First-principles data

compound & case & theory & remark & nuclear quadrupole coupling constant C_Q of ¹⁷O [MHz] \\
\hline
amorphous InGaZnO4 (cooled at 270 K/ps) & O atom (bonded to 2 Ga and 1 Zn; 2.54 Å from the defect) at an O vacancy holding one H (charge +1; as H on metal; the missing O was bonded to 1 In, 1 Ga and 1 Zn; nearest metals Ga at 2.0 Å, In at 2.1 Å, Zn at 2.7 Å, In at 3.1 Å and Ga at 3.4 Å) & LAK on r²SCAN geometries & such values missed their lab check; a learned potential made the glass & 5.52 \\